{"compound": "CaInI3", "space_group": "Cmcm", "method": "DD-RSH-CAM with spin-orbit coupling", "computed band gap [eV]": 4.00}
{"compound": "intermetallic Fe2NiIrPt", "space_group": "Cm", "method": "r²SCAN", "largest site-resolved magnetic moment [μ_B]": 3.21, "magnitude of the spin polarisation of the Fermi-level density of states [%]": 24, "energy by which FM order is favored over the best competing order [meV per magnetic atom]": 10}
{"compound": "intermetallic Na2CuAu3", "space_group": "R-3m", "method": "r²SCAN", "total magnetic moment per atom [μB per atom]": 0.00}
{"compound": "potassium manganese scandium sulfide KMn2ScS4", "space_group": "P-3m1", "method": "r²SCAN", "total magnetic moment per atom [μB per atom]": 0.00}
{"compound": "intermetallic PaIrSn", "space_group": "F-43m", "method": "r²SCAN+rVV10", "formation energy [eV/atom]": -0.73}
{"compound": "radium manganese oxide Ra2Mn2O5", "space_group": "I4/mmm", "method": "r²SCAN", "largest site-resolved magnetic moment [μ_B]": 3.01, "J_s [T]": 0.00, "energy by which FM order is favored over the best competing order [meV per magnetic atom]": -51}
{"compound": "HgBrCl", "space_group": "Pnma", "method": "r²SCAN+D4", "computed minimum direct band gap [eV]": 2.93}
{"compound": "intermetallic Ta2Mn3Fe", "space_group": "P63/mmc", "method": "r²SCAN", "formation energy [eV/atom]": -0.08}
{"compound": "TaNBr", "space_group": "Pmmn", "method": "r²SCAN+rVV10", "total magnetic moment per atom [μB per atom]": 0.00}
{"compound": "cobalt chromate", "space_group": "Cmcm", "measured": "CoCrO4 (phase not stated): density = 4 g/cm³ (298 K)", "method": "r²SCAN+U", "volumetric mass density [g/cm^3]": 4.07, "energy relative to the most stable decomposition products [meV per atom]": -40}
{"compound": "cesium chromium chloride CsCrCl4", "space_group": "C2/c", "method": "GGA-PBE", "volumetric mass density [g/cm^3]": 2.68, "energy relative to the most stable decomposition products [meV per atom]": 34, "cohesive energy E_c [eV/atom]": 3.25}
{"compound": "strontium manganese copper germanide SrMnCuGe2", "space_group": "I-4m2", "method": "r²SCAN", "average volume per atom [A^3/atom]": 19.5}
{"compound": "magnesium bismuthate", "space_group": "P42/mnm", "measured": "optical gap = 1.8 eV (diffuse reflectance)", "method": "r²SCANh", "computed minimum direct band gap [eV]": 0.97, "volumetric mass density [g/cm^3]": 7.93, "energy relative to the most stable decomposition products [meV per atom]": 20}
{"compound": "uranium iron antimonide U2FeSb4", "space_group": "P-4m2", "method": "GGA-PBE", "largest site-resolved magnetic moment [μ_B]": 1.83, "J_s [T]": 0.00, "magnitude of the spin polarisation of the Fermi-level density of states [%]": 0.0}
{"compound": "intermetallic EuPbBi2", "space_group": "P4/mmm", "method": "r²SCAN+rVV10", "total magnetic moment per atom [μB per atom]": 0.00}
{"compound": "iron rhodium oxide FeRhO3", "space_group": "R3c", "method": "PBE+U", "average volume per atom [A^3/atom]": 10.7}
{"compound": "vanadium oxide V5O8", "space_group": "P-1", "method": "r²SCAN+U", "largest site-resolved magnetic moment [μ_B]": 1.49, "J_s [T]": 0.79, "energy by which FM order is favored over the best competing order [meV per magnetic atom]": 9}
{"compound": "BaNiSiP2", "space_group": "I-4m2", "method": "r²SCAN", "volumetric mass density [g/cm^3]": 5.08, "energy relative to the most stable decomposition products [meV per atom]": 210, "cohesive energy E_c [eV/atom]": 4.25, "Fermi-level density of states [per eV per atom]": 0.39}
{"compound": "intermetallic Nb5Ir13Pd2", "space_group": "P4/mmm", "method": "r²SCAN", "volumetric mass density [g/cm^3]": 17.71, "energy relative to the most stable decomposition products [meV per atom]": 23, "cohesive energy E_c [eV/atom]": 7.27, "Fermi-level density of states [per eV per atom]": 0.38}
{"compound": "molybdenum rhenium chloride MoReCl7", "space_group": "C2/m", "method": "r²SCAN+rVV10", "computed minimum direct band gap [eV]": 1.57}
{"compound": "intermetallic MnNi3Be4", "space_group": "I4/mmm", "system": "compare: mixture", "method": "BEEF-vdW", "E_f (BEEF-vdW) [eV/atom]": -0.341, "Bayesian error estimate for the energy of formation (BEEF-vdW) [eV/atom]": 0.029, "uncertainty in the energy above the competing-phase mixture [meV per atom]": 14, "ensemble fraction with E < E(competing-phase mixture) [%]": 1}
{"compound": "barium strontium titanium oxide BaSr2Ti2O7", "space_group": "I4/mmm", "system": "no spin", "method": "r²SCAN", "bulk modulus B [GPa]": 150}
{"compound": "Ag2MnTe2", "space_group": "Ibam", "method": "r²SCAN+rVV10", "largest site-resolved magnetic moment [μ_B]": 3.98, "J_s [T]": 0.00, "magnitude of the spin polarisation of the Fermi-level density of states [%]": 0.0, "energy by which FM order is favored over the best competing order [meV per magnetic atom]": -266}
{"compound": "sodium titanium vanadium oxide NaTiVO4", "space_group": "P21/m", "method": "HSE", "computed band gap [eV]": 2.40}